Crystal; Symmetry; System; Method; Remark; Largest spin moment on one atom [μB]
TiVO₄; Pca2₁, orthorhombic; -; optPBE-vdW; -; 0.946
ScTiCo₂ (1 1 0); Fm-3m, cubic; 6.4 Å thick; DFT-LDA; -; 0.001
Ba3NiSb2O9; P-3m1; -; r2SCAN+rVV10; -; 1.710
SnH₂F₂; P2₁, monoclinic; In substituting for Sn, 1-in-6 replacement; DFT (PBEsol); doubtful: differences from other cells or methods may come from unequal k-meshes, smearings or other settings; 0.409